Calculations on dysprosium stannate (Dy2Sn2O7) (Fd-3m) with r2SCAN, without spin-orbit coupling yield an electron band mass of 0.36 m0.
Calculations on AlSi8As (R3m) with HSE06 with spin-orbit coupling where it matters, over all directions yield an electron band mass of 0.31 m0.